DFT results

DFT (LDA) gives Lu2Cd3Sn3 (R-3m) a net magnetic moment μ of 0.0 μB/atom.